Simulation summary

vdW-DF2 gives IrGe2 in Fm-3m, #225 a bulk modulus of 114 GPa.

PET-OMat-S (machine-learned potential) gives MgTiCuGa in Pmmm a bulk modulus of 89 GPa.

PET-OMat-S (machine-learned potential) predicts that Rh3NiCu2 in P4mm, #99 has a bulk modulus of 192 GPa.

PET-OMat-S (machine-learned potential) gives W5TaNi2 in P-4m2, #115 a bulk modulus of 263 GPa.

SevenNet-0+D3(BJ) (machine-learned potential) predicts that Cu2Al2SiGeSe8 in C2, #5 has a bulk modulus of 44 GPa.

r2SCAN predicts that CaNiCoC2 in I-4m2, #119 has a bulk modulus of 140 GPa.

PBEsol predicts that Cu2InGaS4 in I-42m has a bulk modulus of 82 GPa.

PBEsol predicts that MnRh2Al4 in P4/mmm has a bulk modulus of 159 GPa.

PBEsol gives Ti4AuZn3 in P4/mmm, #123 a bulk modulus of 130 GPa.

SevenNet-0 (machine-learned potential) predicts that LiYbRhSb in F-43m, #216 has a bulk modulus of 86 GPa.

SevenNet-0 (machine-learned potential) gives RbNa3Ga4H4 in Pm, #6 a bulk modulus of 14 GPa.

PBEsol predicts that CaGeSe2 in Fd-3m, #227 has a bulk modulus of 59 GPa.